At the r2SCAN level, bismuthyl fluoride (space group #57) shows an electron effective mass m_n* (density of states) of 0.56 m_e, an effective density of states for electrons at room temperature of 1e+19 cm^-3, a ΔE to next CB of 0.88 eV, a valence-band hole effective mass of 3.0 m_e, a hole density-of-states effective mass of 5.0 m_e and an effective density of states in the valence band at room temperature of 2.8e+20 cm^-3.
At the r2SCAN level, CsGeB3O7 (space group Pna21) shows an electron effective mass m_n* (density of states) of 0.58 m_e, an effective density of states for electrons at room temperature of 1.1e+19 cm^-3, a ΔE to next CB of 0.82 eV, a valence-band hole effective mass of 9.0 m_e, a hole density-of-states effective mass of 6.3 m_e and an effective density of states in the valence band at room temperature of 4e+20 cm^-3.
According to r2SCAN, Bi2MgO6Sn (space group #14) has an electron effective mass m_n* (density of states) of 1.4 m_e, an effective density of states for electrons at room temperature of 4.1e+19 cm^-3, a ΔE to next CB of 0.15 eV, a valence-band hole effective mass of 2.0 m_e, a hole density-of-states effective mass of 5.2 m_e and an effective density of states in the valence band at room temperature of 3e+20 cm^-3.
At the r2SCAN level, LaAl4Cm3O12 (space group R32) shows an electron effective mass m_n* (density of states) of 21 m_e, an effective density of states for electrons at room temperature of 2.3e+21 cm^-3, a ΔE to next CB (same spin) of 0.00 eV, an energy of the opposite-spin conduction band minimum above the CBM of 0.14 eV, a valence-band hole effective mass of 2.0 m_e and a hole density-of-states effective mass of 3.9 m_e.
According to r2SCAN+rVV10, neptunium(V) fluoride (space group #15) has an electron effective mass m_n* (density of states) of 18 m_e, an effective density of states for electrons at room temperature of 2e+21 cm^-3, a ΔE to next CB (same spin) of 0.00 eV, an energy of the opposite-spin conduction band minimum above the CBM of 0.41 eV, a valence-band hole effective mass of 14 m_e and a hole density-of-states effective mass of 11 m_e.
According to r2SCAN, Ba2TbTaO6 (space group Fm-3m) has an electron effective mass m_n* (density of states) of 2.4 m_e, an effective density of states for electrons at room temperature of 9.4e+19 cm^-3, a ΔE to next CB of 0.00 eV, a valence-band hole effective mass of 2.3 m_e, a hole density-of-states effective mass of 7.4 m_e and an effective density of states in the valence band at room temperature of 5e+20 cm^-3.
At the r2SCAN level, SrScNpO6 (space group P-31c) shows an electron effective mass m_n* (density of states) of 25 m_e, an effective density of states for electrons at room temperature of 3.2e+21 cm^-3, a ΔE to next CB of 0.00 eV, a valence-band hole effective mass of 4.1 m_e, a hole density-of-states effective mass of 5.1 m_e and an effective density of states in the valence band at room temperature of 2.9e+20 cm^-3.
At the r2SCAN+rVV10 level, Br2IK3 (space group #164) shows an electron effective mass m_n* (density of states) of 0.38 m_e, an effective density of states for electrons at room temperature of 5.8e+18 cm^-3, a ΔE to next CB of 1.30 eV, a valence-band hole effective mass of 2.8 m_e, a hole density-of-states effective mass of 5.4 m_e and an effective density of states in the valence band at room temperature of 3.1e+20 cm^-3.